First-principles data

Crystal  Symmetry  Method  Compression modulus [GPa]
PbInMg14  #123  DFT (r2SCAN)  41